Computed values

Q: What does TASK give for a regular As-As bond with added S near the interface of Al2O3 on As-terminated In0.5Ga0.5As(001) (1.2 Å into the In0.5Ga0.5As from interface 1, the upper As-terminated (001) face of In0.5Ga0.5As against Al2O3) (remark: one site in one model; a metastable level in HSE06; the same calculation in HSE06 missed its lab check)?
A: The defect transition level (-1/-2) above E$_{V}$ of In$_{0.5}$Ga$_{0.5}$As is 0.47 eV.